| formula | symmetry | functional | result |
|---|---|---|---|
| Cd₃PI₃ | Pm | HSE06 | lattice constant a 7.430 Å; lattice constant b 4.479 Å; lattice constant c 7.851 Å |
| SnHfNb₂S₈ | P2/m | rVV10 | density of states within about 0.4 eV of the Fermi level 0.446 states/eV per atom |
| TiSnS₃Se | Cm | rVV10 | formation energy -0.83 eV/atom |
| NbRhAu | I4mm | r2SCAN+SOC | volume 16.3 Å³/atom |